First-principles data

- Zr2N in I41/amd, (0 0 1) surface, 7.1 Å slab: r2SCAN average distance from each atom to its closest neighbor 2.234 Å, slab thickness d between the centres of the outermost atoms 4.994 Å, smallest interatomic separation 2.173 Å
- Cd2Mg2S3Te in R3m, (11-20) surface, 4.2 Å slab: HSE06 average distance from each atom to its closest neighbor 2.445 Å, slab thickness d between the centres of the outermost atoms 2.760 Å, smallest interatomic separation 2.352 Å
- ytterbium oxide bromide in P4/nmm, sheet, layer count 3: r2SCAN+D3(BJ) (remark: doubtful) average distance from each atom to its closest neighbor 2.501 Å, vertical height h between the lowest and highest atoms 22.49 Å, mean interlayer spacing ⟨d⟩ 8.437 Å
- Ga4N3P in R3m, (11-20) surface, 5.0 Å slab: r2SCAN average distance from each atom to its closest neighbor 1.941 Å, slab thickness d between the centres of the outermost atoms 4.452 Å, smallest interatomic separation 1.850 Å
- AlZr2C in R-3m, (11-20) surface, 4.9 Å slab: r2SCAN average distance from each atom to its closest neighbor 2.359 Å, slab thickness d between the centres of the outermost atoms 3.163 Å, smallest interatomic separation 2.172 Å
- Pd3Pt4Sb in I4/mmm, (1 0 0) surface, 7.9 Å slab: r2SCAN average distance from each atom to its closest neighbor 2.709 Å, slab thickness d between the centres of the outermost atoms 6.177 Å, smallest interatomic separation 2.663 Å
- CuNi2Co in I4/mmm, (1 0 0) surface, 7.0 Å slab: PBEsol average distance from each atom to its closest neighbor 2.410 Å, slab thickness d between the centres of the outermost atoms 5.378 Å, smallest interatomic separation 2.394 Å
- RuIr2Co2, (0001) film, about 10 Å thick (on the ordered crystal's own axes), with Ag for the outermost Ir: PBEsol average distance from each atom to its closest neighbor 2.557 Å, vertical height h between the lowest and highest atoms 8.484 Å, nearest-neighbour distance from a substitution site to the rest of the slab 2.720 Å